Ba₂LaAg₅Se₆ (space group C2/m) by PBEsol → avg. 1NN shell distance (Se site) 2.802 Å
BiSbSe₃ (space group Cc) by PBE → avg. 1NN shell distance (Se site) 2.862 Å
LaAsSe₃ (space group P2₁/m) by PBE → avg. 1NN shell distance (Se site) 2.414 Å
HfSnSe₄ (space group Cm) by r²SCAN → avg. 1NN shell distance (Se site) 2.716 Å
In2GaAlSe6 (space group R3) by PBEsol (remark: doubtful: the result may have an error that comes from the set-up or the analysis) → avg. 1NN shell distance (Se site) 2.620 Å
Cu₂PbZrSe₄ (space group Pm) by PBEsol → avg. 1NN shell distance (Se site) 2.529 Å
ordered Hf₀.₅Ti₀.₅Se₂ (space group P2₁/m) by PBEsol → avg. 1NN shell distance (Se site) 2.657 Å
Al₂Se₃ (aluminium selenide) (space group C2/m) by PBE → avg. 1NN shell distance (Se site) 2.526 Å
SnPtSe₄ (space group P2/m) by PBE+D3(BJ) → avg. 1NN shell distance (Se site) 2.616 Å
WSe₃ (tungsten triselenide) (space group P2₁/c) by PBE → avg. 1NN shell distance (Se site) 2.424 Å
SbSe₂ (space group C2/c) by PBEsol → avg. 1NN shell distance (Se site) 2.727 Å
ordered In₀.₅GaAl₀.₅Se₃ (space group Cm) by PBEsol → avg. 1NN shell distance (Se site) 2.518 Å